formula  system  functional  remark  result
a-SiO2 surface with an areal OH density of 4.1 × 10¹⁴ cm⁻²  reaction O-H* + O-Ti(OEt)3* → (O)2Ti(OEt)2* + EtOH (later ligand exchange; following O-H* + Ti(OEt)4 → O-Ti(OEt)3* + EtOH; the grafted Ti is bonded to one O of the surface), 1.45 nm² cell  RPBE//r²SCAN+rVV10  r2SCAN+rVV10 missed its lab check on barriers; may be largely strain; one patch of a glass that a learned potential made  activation barrier 1.12 eV; reverse barrier (from the adsorbed products) 0.55 eV; overall barrier (largest rise from any state to a later one, desorption included) 1.12 eV
β-Si3N4(0001) with 6.0 NH2 and 6.0 NH per nm²  etch step (*N)2(*NH)Sn(NH2) + HCl(g) → (*N)2(*NH)SnCl + NH3(g) (HCl replacing NH2; Sn in place of the reacting Si atom), 1.50 nm² cell  HSE06-D3(BJ)//r²SCAN+rVV10 with a ωB97M-V cluster correction  r2SCAN+rVV10 missed its lab check on barriers; a higher saddle may lie on the way; the saddle covers only a later part of the step  activation barrier (from the start of the path) 0.29 eV; transition-state energy (relative to the separated reactants) -0.79 eV
a-Si:H supercell of composition H12Si108 (hydrogen atomic fraction 10%)  reaction Si-Si + HBr → Si-Br + H-Si of one molecule with one Si-Si bond, at the bond with the lowest transition state found  r²SCAN+rVV10  barely checked against measurements; a learned potential made the glass; probably about 0.2 eV too low, to judge by coupled cluster on molecules; the molecule may have easier ways to react; the attacked bond doesn't fully break  activation barrier (from the molecule's lowest state beside the bond) 0.30 eV
H-passivated Ge(111)  reaction SiCl2(g) + H* → SiHCl2* (insertion in a surface bond) at a surface Ge atom, 1.25 nm² cell  RPBE//r²SCAN+rVV10  not checked against measurements  activation barrier (from the adsorbed state) 0.61 eV; transition-state energy (relative to the separated reactants) 0.63 eV; reverse barrier 1.88 eV
otherwise clean InN(10-10) surface  reaction H2O(g) + CH3* → OH* + CH4(g) (exchange with a surface group; the molecule's H atom bonds to the surface group's C atom, and the rest of the molecule stays on the surface) at a surface In atom, a neighbouring N bears H, 1.61 nm² cell  rev-vdW-DF2//r²SCAN+rVV10  not checked against measurements  activation barrier (from the adsorbed state) 0.83 eV; transition-state energy (relative to the separated reactants) 0.09 eV; reverse barrier (from the adsorbed products) 0.96 eV
2×1-reconstructed Si0.5Ge0.5(100) surface, one Cl per dimer atom  etch step (*Ge)GeCl3 + *Ge-Cl → *Ge + *Ge + GeCl4(g) (GeCl4 leaving, with a neighbour's Cl; once the site has reacted with 2 Cl2), at a site where one Ge atom starts bonded to Cl at 2.17, Cl at 2.17, Cl at 2.18, Ge at 2.57 Å, 1.22 nm² cell  HSE06-D3(BJ)//r²SCAN+rVV10  r2SCAN+rVV10 missed its lab check on barriers; a lower path may exist; includes the strain of a crowded layer; one random arrangement of the alloy  activation barrier (from an intermediate) 0.67 eV; reverse barrier (from the adsorbed products) 0.87 eV
(0001)-oriented α-Al2O3 with a hydroxylated surface, 15.3 bridge-bonded OH per nm²  reaction O-H* + (O)2MoCl3* → (O)3MoCl2* + HCl (later ligand exchange; following O-H* + MoCl5 → O-MoCl4* + HCl and then O-H* + O-MoCl4* → (O)2MoCl3* + HCl; the grafted Mo is bonded to two O and one OH of the surface), 1.37 nm² cell  HSE06-D3(BJ)//r²SCAN+rVV10  r2SCAN+rVV10 missed its lab check on barriers; a higher saddle may lie on the way  activation barrier 0.61 eV; reverse barrier (from the adsorbed products) 0.11 eV; overall barrier (largest rise from any state to a later one, desorption included) 1.03 eV
Si(100)-(2×1):H, one H per surface dimer atom  reaction Si-H* + Ni(acac)2 → Si-Ni(acac)* + Hacac (ligand exchange on a hydrogen-ended surface), 1.18 nm² cell  HSE06-D3(BJ)//r²SCAN+rVV10  not checked against measurements; a structure isn't fully relaxed; crowded by its periodic images; its electronic state is in doubt  activation barrier (from the adsorbed state) 1.42 eV; transition-state energy (relative to the separated reactants) 0.58 eV; reverse barrier (from the adsorbed products) 0.59 eV